First-principles data

## hexagonal Al2Se3 in No. 169
HSEsol results
calculated band gap: 2.89 eV
experiment: Al2Se3 (defect wurtzite, P63mc): band gap = 3.1 eV (300 K)

## Na2Tl4(CO3)3 in Cm
DFT-r2SCAN results
enthalpy of formation: -1.39 eV per atom

## triclinic TiBAsO6 in No. 2
DFT-HSE06 results
atomic volume: 11.0 Å³/atom

## tetragonal Ba4CoTi3O11 in No. 107
DFT-r2SCAN results
theoretical density: 5.93 g/cc
E_hull (compound itself excluded from the hull): 53 meV per atom
cohesive energy: 6.14 eV per atom

## CaFeO3 in Pnma
r2SCAN+U results
shear modulus G: 88.8 GPa
Young's modulus: 227 GPa

## YRhSi in P4/nmm
r2SCAN+rVV10 results
atomic volume: 18.6 Å³/atom

## tetragonal BaCuSF in No. 129
r2SCANh results
magnetic moment: 0.00 μB/atom

## K2NaSbS3 in Cc
DFT-r2SCAN results
magnetic moment: 0.00 μB/atom

## La2NiAs2 in Ibam
DFT-PBE results
magnetic moment: 0.00 μB/atom

## tetragonal TlF3 in No. 82
r2SCAN+rVV10 results
magnetic moment: 0.00 μB/atom

## cubic Ne in No. 225
r2SCAN+rVV10 results
magnetic moment: 0.00 μB/atom

## RhPtAg2Cd4 in P4mm
r2SCAN+rVV10 results
theoretical density: 11.52 g/cc
cohesive energy: 3.12 eV per atom
DOS at EF: 0.311 per eV per atom

## tetragonal Sr2CuMnO3S in No. 129
DFT-r2SCAN results
remark: the magnetic order is undecided
magnetic moment: 0.50 μB/atom

## orthorhombic Cs2V2HF5 in No. 38
r2SCAN+U results
maximum on-site magnetic moment: 1.98 μ_B
magnetization: 0.00 T
FM stabilisation energy against the most favourable competing order: -156.1 meV per magnetic atom

## alpha-NaAlO2 in R-3m
r2SCAN+rVV10 results
atomic volume: 9.3 Å³/atom

## rhombohedral Ba3Cr2O8 in No. 166
DFT-r2SCAN results
remark: the magnetic order is undecided
magnetic moment: 0.15 μB/atom